DFT results

DFT (r2SCAN) run on Pb3S2Te3Zn2 (space group Cm, no. 8) finished: directional harmonic mean hole mass ⟨1/m_h*⟩⁻¹ = 0.615 m_e
DFT (PBEsol) run on Fe4Se5 (space group Cmcm) (remark: not the ground state) finished: average volume per atom = 15.5 Å3/atom
SevenNet-l3i5 (machine-learned potential) run on As2BaNa4 (space group R-3m, no. 166) finished: stiffness matrix element C44 = 13.22 GPa, Poisson's ratio (Hill) = 0.280, isotropic aggregate V_P = 3.690 km s⁻¹, transverse sound velocity v_t of the polycrystalline aggregate = 2.042 km s⁻¹, Θ_D (elastic) = 223.8 K
DFT (PBEsol) run on Cs2HfPbSe4 (space group P2/m, no. 10) (remark: doubtful) finished: total (electronic + ionic) dielectric constant = 31.2